Simulation summary

trigonal Ga2Pd4Mg3 [P-3m1], (0001) biaxial strain, ε = -1.2% | r²SCAN+SOC | average DOS within approximately ±0.2 eV of the Fermi level: 0.342 states/eV per atom | avg. in-plane stress (+ = tension): -3.033 GPa